Calculated properties

Crystal, Space group, System, Method, Classical carrier capture barrier ΔE_b [eV], Peak position of the acceptor luminescence band [eV]
monoclinic ordered Sc₀.₂₅Al₀.₇₅N, "Cm, No. 8", C_{N}, "r²SCAN, against HSE06's band edges", 1.36, 1.91
β-V2O5, P21/m, N on O's site, "r²SCAN+rVV10, against HSE06's band edges", 0.26, 0.82